Calculated properties

At the level of a mean-field microkinetic model on r²SCAN+rVV10//rev-vdW-DF2 (worse than guessing on published processes), thermal ALD of MoSi2 on Mo/Si-terminated tetragonal MoSi2(110) from Mo(N(CH3)2)4, then Si2H6 (doses: 10 Pa for 2 s then 100 Pa for 10 s, with 5 s purges) (remark: this model missed its lab check; growth from the precursor alone may be false; the model has no sink for the precursor's carbon, so any that stays limits growth; saturation is unsure, as dense layers rebuild the surface; unlimited, CVD-like growth from an endless supply of gas, with solid C favoured; the precursor alone deposits more if its residues can form a compound; not yet steady) shows a net growth per cycle of molybdenum at a deposition temperature of 300 °C of 0.28 atoms/nm² and a net growth per cycle of silicon at a deposition temperature of 300 °C of 0.56 atoms/nm².